rev-vdW-DF2 run on ScCl3* decomposition to ScCl2* + Cl* over Al/Sc-terminated Al3Sc(111) with 10.3 atoms/nm² of predeposited scandium, slab cell with a surface area of 1.16 nm² finished: Sc-Cl separation at the saddle point for the dissociating bond = 3.19 Å, magnitude of the imaginary vibrational wavenumber at the saddle point, slab kept rigid = 90 1/cm, q_Bader(ads) at the TS = -1.58 e, ZPE difference between transition state and initial state = -0.01 eV